Task: estimate the r2SCAN result for Mg2Si5N8 (Cc) (at 600 K).
Answer: κ_L ∥ a (within one 100 nm grain) 3.7 W/(m·K), κ_L ∥ b (within one 100 nm grain) 3.2 W/(m·K) and c-axis lattice thermal conductivity of a single 100 nm grain 4.1 W/(m·K)

Task: estimate the r2SCAN result for CsY(SeO3)2 (Pa-3, cubic).
Answer: electron Fröhlich parameter α_e 3.68, polaron binding energy for electrons 179 meV, electron polaron effective mass 2.3 mₑ, Fröhlich electron-phonon coupling parameter for holes 4.56, binding energy of the hole polaron 225 meV and effective mass of the hole polaron 4.6 mₑ

Q: What does r2SCAN give for ordered BaZr0.5Ti0.5O3 (Fm-3m, cubic)?
A: The formation energy from the elements is -3.50 eV atom⁻¹.

Q: What does r2SCAN+U give for magnesium manganese vanadium oxide (MgMn2V2O8) (Amm2, orthorhombic) (at 300 K)?
A: The lattice thermal conductivity (k_L) is 3.2 W/(m·K), the monoisotopic lattice thermal conductivity is 3.2 W/(m·K), the polycrystalline lattice thermal conductivity (100 nm grain size) is 2.5 W/(m·K), the lattice thermal diffusivity is 1.3 mm²/s, the constant-volume heat capacity is 2.50 MJ/(m³ K) and the anharmonic phonon line width in % of frequency (heat-capacity-weighted average) is 3.4.

Task: estimate the HSE06 with spin–orbit coupling result for electrons as charge carriers in copper magnesium titanium selenide (Cu2MgTiSe4) (I-42m, tetragonal).
Answer: thermopower at 300 K for a doping level of 1e+18 cm⁻³ -518 μV/K, thermopower at 300 K for a doping level of 1e+19 cm⁻³ -324 μV/K, thermopower at 300 K for a doping level of 1e+20 cm⁻³ -163 μV/K and thermopower at 300 K for a doping level of 1e+21 cm⁻³ -69 μV/K

Task: estimate the r2SCAN+U result for barium calcium chromium fluoride (BaCaCrF7) (P2/c, monoclinic).
Answer: distance between the nearest chromium and fluorine atoms 1.87 Å, distance between the nearest calcium and fluorine atoms 2.23 Å and distance between the nearest barium and fluorine atoms 2.58 Å

Task: estimate the r2SCAN result for strontium silver fluoride (Sr2AgF6) (Cmce, orthorhombic) (at 300 K).
Answer: 50% thermal conductivity accumulation frequency at 100 nm grain size 52 cm^-1 and 90% thermal conductivity accumulation frequency at 100 nm grain size 218 cm^-1

Q: What does r2SCAN give for ZnO (P3m1)?
A: The effective e_33 along the optimum direction is 1.10 C m⁻², the piezoelectric coefficient d_33 maximized over crystal orientation is 8.8 pC/N, the maximum shear piezoelectric response d_shear is 14.2 pC/N, the magnitude of the piezoelectric charge constant under hydrostatic pressure is 0.0 pC/N, the maximum longitudinal g coefficient is 90.2 mV m/N and the highest electromechanical coupling constant K² (thickness mode) is 5.8 %.

Task: estimate the r2SCAN result for Zr5InPb3 intermetallic (P6_3/mcm, hexagonal).
Answer: vibrational free energy at 50 K 23 meV/atom, vibrational free energy at 100 K 18 meV/atom, vibrational free energy at 200 K -6 meV/atom, vibrational free energy at 298 K -42 meV/atom, vibrational free energy at 600 K -195 meV/atom and vibrational free energy at 1000 K -458 meV/atom

Q: What does r2SCAN+U give for chromium tungsten fluoride (CrWF6) (R-3, rhombohedral)?
A: The specific isochoric heat capacity c_v at T = 298 K is 0.464 kJ/(kg K).

Q: What does r2SCAN with spin–orbit coupling give for electrons as charge carriers in CsCa(N3)3·H2O (P-1, triclinic)?
A: The maximum power factor per unit relaxation time (PF/τ) at 300 K is 8.5 ×10¹⁰ W/(m K² s), the maximum power factor per unit relaxation time (PF/τ) at 600 K is 12 ×10¹⁰ W/(m K² s) and the maximum power factor per unit relaxation time (PF/τ) at 900 K is 13 ×10¹⁰ W/(m K² s).

Q: What does r2SCAN+rVV10 and r2SCAN give for CsCu2ICl2 (P2_1/m, monoclinic)?
A: The electron Fröhlich parameter α_e is 2.04, the polaron binding energy for electrons is 37 meV, the electron polaron effective mass is 0.60 mₑ, the Fröhlich electron-phonon coupling parameter for holes is 5.52 and the effective LO phonon energy ħω_LO is 17 meV.